DFT results

## hydroxylated (101) face of α-cristobalite SiO2 with 4.9 OH nm⁻² present as single silanols, band of the rock of CH3 bonded to C (the highest in wavenumber of 5 such; one mode per cell) at the reacting site after the step O-HfCl3* + tBuOH → O-HfCl2(OtBu)* + HCl (earlier: HfCl4 binds at O-H and loses Cl as HCl), 1.6 nm² per periodic cell
DFT-PBEsol results
remark: not checked against measurements; the product may have lower forms
infrared intensity (per cell, field normal to the surface): 10 km/mol

## cleavage of hydrogen from surface-bound MoO(OH)Cl2, with MoO2Cl2 and H both staying adsorbed, on Mo5Si3(110) terminated by silicon
harmonic transition-state theory on RPBE//rev-vdW-DF2 results
remark: a bond is so stretched that an adsorbate may be little more than its pieces
log10 of the forward rate constant in s⁻¹ (200 °C): -0.4
log10 of the forward rate constant in s⁻¹ (300 °C): 2.0
log10 of the forward rate constant in s⁻¹ (400 °C): 3.7